Simulation summary

| Formula | Space group | Case | Functional | Remark | Result |
|---|---|---|---|---|---|
| reaction CH3C(CH3)CHC(CH3)CH3* → Hdmpd* + H* on Ru(10-11) | - | Hdmpd: 2,4-dimethyl-1,3-pentadiene | optB88-vdW//rev-vdW-DF2 | not checked against measurements | energy change of the surface reaction, each species adsorbed on its own -0.74 eV |
| polar Pca2₁ phase of ZrO₂ with 3.12 cat.% Mg and compensating vacancies on 1.56% of O sites | - | in-plane cell vectors of the polar phase's (111) plane scaled by -2% biaxial strain, own orientation of lowest energy, one special quasi-random Zr₃₁MgO₆₃ cell | DFT (LDA) | not checked against measurements | smallest pseudocubic lattice constant 4.988 Å; bpc (apc ≤ bpc ≤ cpc) 5.009 Å; longest pseudocubic lattice parameter 5.161 Å |
| adsorbed H₂O₂ on clean InP(110) | - | non-dissociative adsorption, θ = 0.68 nm⁻² | r2SCAN+rVV10 | at best metastable, as a reacted form is lower in r2SCAN+rVV10 | net QTAIM charge of the adsorbate -0.07 e; change in vacuum level on adsorption 0.14 eV |
| CH₂* → CH* + H* on Al/Ir-terminated IrAl(110) | - | - | r2SCAN+rVV10//rev-vdW-DF2 | not checked against measurements | energy change of the surface reaction, each species adsorbed on its own -0.21 eV |
| nickel monoaluminide (NiAl) | Pm3̄m | Co substituting for Al at the (110) antiphase boundary, shift vector 1/2[11̄1], laterally offset from the ideal fault structure | PBEsol on r2SCAN geometries | not checked against measurements | ΔE_seg (site adjacent to the fault plane, nearest position, negative = segregation favored) -0.213 eV |
| (101) surface of α-cristobalite SiO₂ with a single-silanol density of 4.9 nm⁻² | - | N atom (in Cl2H2NZr; bonded to 2 H and Zr; accepting an H bond from O) of the adsorbed product of the step O-ZrCl3* + NH3 → O-ZrCl2(NH2)* + HCl (earlier: ZrCl4 binds at O-H and loses Cl as HCl), surface coverage 0.61 nm⁻² | r2SCAN on r2SCAN+rVV10 geometries | the product may have lower forms | ground-state Bader charge of N -1.41 e; N Bader charge (core-hole state, incl. hole charge) -1.29 e; Bader electrons gained by the adsorbate upon core-hole creation (overestimates the charge transfer) 0.17 |
| the reaction WO2I2* → WO2I* + I* on Si-terminated tetragonal WSi2(112) | - | - | harmonic transition-state theory on r2SCAN+rVV10//rev-vdW-DF2 | the same calculation in rev-vdW-DF2 missed its lab check on barriers; the saddle is mainly another motion than the bond's breaking | log10 of the reverse rate constant in s⁻¹ at 300 °C, per site at unit coverages 2.0; log10 of the reaction probability per incident gas molecule at 300 °C 0.0 |
| aqueous conversion of [Co(C2H3O2)(H2O)5]²⁺ (octahedral, singlet, ligand bound by 1 carboxyl O) to [Co(C2H4O2)(OH)(H2O)4]²⁺ (octahedral, quintet, ligand bound by 1 carboxyl O, protonated at carboxyl O) | - | balanced by liquid water; ligand, in any protonation state: acetate | r2SCAN-D4/SMD//B3LYP-D4 with no outer waters | not checked against measurements | standard Gibbs energy difference (products − reactants) at 25 °C 38.1 kJ mol⁻¹ |